Li₂TaNbO₆ [R3] by GGA-PBEsol -> energy of mixing from LiTaO3 and LiNbO3 in the R3c structure 1.943 meV/atom